formula, system, theory, remark, result
"OH-terminated m-HfO₂(1̄11) (terminal OH: 2.3 nm⁻², bridging OH: 2.3 nm⁻²)", "surface Hf atom (bonded to 6 O, and to N of the adsorbate; 1.7 Å below the adsorbate-free surface's top heavy atom) beside the adsorbed product of the step O-Hf(NEtMe)3* + H2O → O-Hf(NEtMe)2(OH)* + HNEtMe (earlier: Hf(NEtMe)4 binds at O-H and loses NEtMe as HNEtMe), adsorbed at an areal density of 0.76/nm²", r2SCAN on r2SCAN+rVV10 geometries, the product may have lower forms, "Bader atomic charge q(Hf) in the electronic ground state 2.65 e; Bader charge on core-ionised Hf, counting the hole's positive charge 2.77 e"
Mo(110) with half a monolayer of O adsorbed at three-fold hollows in a (2×1) pattern, "Hf atom (bonded to 4 Br, and to 2 O of the surface) of intact adsorbed HfBr4, adsorbed at an areal density of 0.89/nm²", r2SCAN on r2SCAN+rVV10 geometries, "partly dissociated, with a bond stretched by over 18%", "Bader atomic charge q(Hf) in the electronic ground state 2.26 e; Bader charge on core-ionised Hf, counting the hole's positive charge 2.04 e; increase in the adsorbate's Bader electron population with the core hole (an overestimate of the charge transfer) 1.00"
"Si(100)-(2×1), with one H on each dimer atom", "Hf atom (in Br3Hf; bonded to 3 Br, and to Si of the surface) of the adsorbed product of the step Si-H* + HfBr4 → Si-HfBr3* + HBr, coverage 0.85 per nm²", r2SCAN on r2SCAN+rVV10 geometries, "the product may have lower forms; less sure, as electrons probably drifted into a level that the hole pulls down", "Bader charge on core-ionised Hf, counting the hole's positive charge 1.65 e; increase in the adsorbate's Bader electron population with the core hole (an overestimate of the charge transfer) 0.70"
low quartz (SiO₂), "Hf_{Si}–C_{Si} pair, charge 0, atom: Hf with 4 O at 1.92 to 1.96 Å, part of the defect", r²SCAN, -, ground-state q_Bader(Hf) 2.60 e